First-principles data

| formula | space group | system | functional | remark | result |
|---|---|---|---|---|---|
| HfAl | Cmcm | aluminum self-interstitial | RPBE + transition-state theory with r2SCAN vibrations | the same calculation in r2SCAN missed its lab check on diffusion in compounds | log10(D_defect,c / cm² s⁻¹) at 300 °C -13.1 |
| cyclo[CH₂CH₂CH₂CHCH]* → cyclo[CH₂CH₂CHCHCH]* + H* on Ru/Si-terminated CsCl-type RuSi(110) | - | - | harmonic transition-state theory on RPBE//rev-vdW-DF2 | - | log10 of the site-normalized backward rate constant in s⁻¹ at unit coverages, 300 °C 8.1; log10 of the reaction probability per incident gas molecule at 300 °C -15.1 |
| Cl impurity in the Σ5 (001) twist GB of fcc Cu | - | one impurity atom per 0.64 nm² | DFT (r2SCAN) | only its sign was checked against measurements | Rice-Wang change in work of separation per solute atom, solute at its most stable site on either fracture surface (negative if embrittling) -3.09 eV; ΔW_sep per unit area with the solute on its preferred fracture surface, at the most stable site -0.77 J/m² |
| decomposition of MoOI* into MoO* and I* over the Mo/Si-terminated (110) facet of MoSi₂ in its tetragonal phase | - | - | harmonic transition-state theory on rev-vdW-DF2 | this method missed its lab check on barriers; the saddle has no imaginary mode on a rigid slab | decadic logarithm of the forward rate coefficient in s⁻¹ at 200 °C -3.1; decadic logarithm of the forward rate coefficient in s⁻¹ at 300 °C -0.4; decadic logarithm of the forward rate coefficient in s⁻¹ at 400 °C 1.5; log10 of the site-normalized backward rate constant in s⁻¹ at unit coverages, 300 °C 9.6 |
| N vacancy near the interface of a Si₃N₄ layer on the polar faces of GaN | - | 1.4 Å into amorphous Si₃N₄ from interface 2 (N face, (0001̄), of GaN), site bonded to 3 Si | DFT (r2SCAN) | one site in one model; not converged with the cell's size; the same calculation in HSE06 missed its lab check | effective correlation energy U (negative for negative-U behavior), charge state 0 -0.99 eV |
| wurtzite GaN | P6₃mc | potassium on the gallium site, defects of charge -2 at 1×10²⁰ cm⁻³, no scattering by free electrons or holes, mean over crystal directions | r2SCAN + T-matrix and Boltzmann transport | this method missed its lab check on dopants that give free carriers | phonon thermal conductivity at room temperature with the defect's mass mismatch but unchanged force constants 190 W m-1 K-1 |
| zero-bias junction of FE HfO₂(001) (Pca2_1) with Ta-terminated TaC(111) on both sides | - | NaCl-type TaC strained onto a film of 8 cation planes, sharp-interface monodomain model, polarization relative to the cubic CaF₂-type structure | LDA on r2SCAN+rVV10 geometries | the same calculation in r2SCAN+rVV10 missed its lab check; includes any change in the interface's bonding | n-type Schottky barrier for P away from the electrode relative to P toward it -0.57 eV |
| star-C4 adsorbed on Al-terminated θ-CuAl2(001) | - | star-C4: three bare carbon atoms around a fourth | rev-vdW-DF2 | this method missed its lab check; the surface itself rearranges | formation energy relative to CH₄(g) and H₂(g) 8.43 eV |
| hydroxylated monoclinic ZrO2(001), with 7.5 bridging OH per nm² | - | surface O atom (bonded to 2 Zr, and to Mo of the adsorbate; 0.2 Å below the adsorbate-free surface's top heavy atom) beside the adsorbed product of the step O-H* + MoO2Cl2 → O-MoO2Cl* + HCl, coverage 0.93 per nm² | r2SCAN+rVV10 | the product may have lower forms | smallest bond length d(O–Zr) 2.09 Å; maximum O–Zr bond length 2.20 Å; O–Mo bond length to the adsorbate 1.97 Å |
| amorphous Ga-Zn oxide (Ga:Zn = 1:1) | - | Ga atom (bonded to 4 O; 3.68 Å from the defect) at an O vacancy (charge 0; the missing O was bonded to 1 Ga and 2 Zn; nearest metals Ga at 1.4 Å, Zn at 1.6 Å, Zn at 2.2 Å, Ga at 3.1 Å and Ga at 3.5 Å) | DFT (r2SCAN) | not checked against measurements; a learned potential made the glass; with the core hole its sign may differ | initial-state contribution to the Ga 1s binding energy shift from the average over Ga atoms in the defect-free film -0.18 eV; initial-state Ga 1s core-level binding energy shift relative to the same atom in the defect-free structure -0.07 eV |
| SiMe3Cl adsorbed on hydroxylated wurtzite ZnO(0001), with 5.6 bridging OH per nm² | - | coverage 0.92 per nm², reacted: split into SiC3H9 (on O) and Cl (on Zn), 1 Si-Cl bond opened | rev-vdW-DF2//r2SCAN+rVV10 | not checked against measurements; the slab has an unscreened polarization field; other products may be lower | E_ads for reactive adsorption from the gas phase (negative if exothermic) -2.54 eV |
| NbRh | P2/m | structure optimized with r2SCAN, axes chosen so that c > a > b | HSE06 + Boltzmann transport with a constant mean free path | the same calculation in r2SCAN missed its lab check; the lattice has imaginary phonons at 295 K in one or more functionals | apparent carrier density 1/(e·abs(⟨RH⟩)) at 295 K 11.8 ×10²² cm⁻³; Hall-effect mobility at 295 K per nm of carrier mean free path 0.659 cm²/Vs |